compound & symmetry & case & functional & remark & result \\
\hline
one adsorbed W atom on an Pt(111) substrate & - & - & RPBE & the same calculation in r2SCAN+rVV10 missed its lab check on metal adatoms & adsorption energy from the free atom (negative if bound) -5.894 eV \\
bare Ru(0001) & - & O atom (bonded to H and C, and to Ru of the surface) of intact adsorbed EtOH, coverage 0.99 per nm² & r²SCAN ΔSCF on r²SCAN+rVV10 geometries & not checked against measurements & core-level O 1s binding-energy shift (relative to O bonded to H and C in gaseous EtOH, after adding the adsorbate-free surface's work function) -0.83 eV; initial-state part of the O 1s shift (relative to O bonded to H and C in gaseous EtOH, after adding the adsorbate-free surface's work function) 2.53 eV; final-state (screening) part of the O 1s shift (relative to O bonded to H and C in gaseous EtOH, after adding the adsorbate-free surface's work function) -3.36 eV \\
vacuum-separated ZrO2 (111) slab containing 5 cation planes and constructed from the cubic structure (space group Fm-3m) & - & at -1.5% biaxial strain, bare, held to its symmetry & LDA on r²SCAN+rVV10 geometries & not checked against measurements & energy of the equally strained crystal that it was cut from relative to the bulk monoclinic (P21/c) phase without strain 90.5 meV per cation \\
CrF3⁻ + O dissociation channel of electron attachment to an isolated CrOF3 molecule & - & - & B2GP-PLYP-D3(BJ)//ωB97X-D3(BJ) & not checked against measurements; spin-contaminated & thermochemical threshold energy at 0 K 0.52 eV \\
3C-SiC & F-43m & Cu on C's site, charge +3, Cu relaxed off the site, like an interstitial beside a vacancy & r2SCAN meta-GGA & - & on-site force constant of Cu (softest direction) 9.2 eV/Å²; on-site force constant of Cu (intermediate direction) 14.7 eV/Å²; on-site force constant of Cu (stiffest direction) 14.7 eV/Å² \\
amorphous MoO3 surface bearing 4.1 OH groups per square nanometer, a model of the native oxide on Mo metal & - & reaction O-H* + MoCl5 → O-MoCl4* + HCl (with that O pulled off the surface), simulation cell cross-section 1.46 nm² & r²SCAN+rVV10 & this method missed its lab check on barriers; from a constrained structure, not a true saddle; one patch of a glass that a learned potential made & activation barrier (from the adsorbed state) 0.84 eV; transition-state energy (relative to the separated reactants) -0.29 eV \\
Fe in place of Ti paired with a vacancy of O at the head-to-tail 90° domain wall on (101) in tetragonal PbTiO3 & - & charge +1, defect at (0.5, 0.5, 0.5) and (0.5, 0, 0.5) of the non-polar parent's cell, one defect per 89 Å² of wall & r²SCAN on r²SCAN+rVV10 geometries & not checked against measurements; the periodic cell distorts the wall's potential step; uncorrected for its images' field, which can attract the wall & binding energy to the wall (positive if they attract) 0.280 eV; size of its energy difference between the two domains 0.005 eV \\
hydroxylated α-Al2O3(0001), with 15.3 bridging OH per nm² & - & C atom (in a molecule with no bond to the surface; bonded to 3 H and C) of intact adsorbed EtOH, coverage 0.73 per nm² & r²SCAN ΔSCF on r²SCAN+rVV10 geometries & - & core-level C 1s binding energy (from the vacuum level of the adsorbate-free surface, calibrated to one measured line) 289.76 eV \\